First-principles data

PET-OMAD-S (machine-learned potential) run on Sr2Pd2Ag (space group Immm) (remark: without LO-TO splitting) finished: highest-frequency Γ mode without LO–TO splitting = 170 1/cm
r²SCAN+D3(BJ) run on C₈H₇BrO₂ (space group P-1), under biaxial strain of +1% in the (001) plane finished: distance from carbon to the furthest atom in its first coordination sphere = 1.466 Å, out-of-plane strain ε_⊥ for the (001) orientation = -0.909 %
r2SCAN run on W₃TiC₂Ge₂ (space group P3m1) finished: compression modulus = 224 GPa
PBEsol run on Pt₃CuAl₂ (space group P3m1) (remark: without LO-TO splitting) finished: highest-frequency Γ mode without LO–TO splitting = 400 1/cm
MS0 run on Hf₂Ir₂Co₂SnAl (space group P-4m2) finished: calculated electronic band gap = 0.00 eV
rev-vdW-DF2 run on Zr₃S₂Se₂Te₂ (space group P-3m1), P-3m1-ordered, unlike-pair fraction 0% finished: D(E) averaged from about 0.4 eV below to about 0.4 eV above E_F = 0.287 states/eV per atom, total energy minus that of the P3m1 configuration in which 33% of pairs are unlike = -4.785 meV per atom
PBEsol run on Ba2MgSO6 (space group Fm-3m) finished: enthalpy of formation = -2.22 eV atom⁻¹
PBEsol run on PtIr₃Ge₂ (space group P-6m2) finished: calculated electronic band gap = 0.00 eV